Computed values

## reaction Rh(C2H4)2(acac)(g) + 3/4 CH3OH(g) → Rh(s) + 2 C2H4(g) + 3/2 C2H2(g) + 11/4 CO(g) + 7/2 H2(g), acac: acetylacetonate
CCSD(T) with measured sublimation enthalpies results
298 K reaction enthalpy: 5.64 eV

## the reaction Mo((CH3)3CN)2Cl2(g) + 1/5 H2O(g) → Mo(s) + 2 CH3C(CH3)NH(g) + 3/5 CH3CCH(g) + 1/5 CO(g) + 2 HCl(g)
ωB97M-V with measured sublimation enthalpies results
remark: this method missed its lab check
298 K reaction enthalpy: 2.41 eV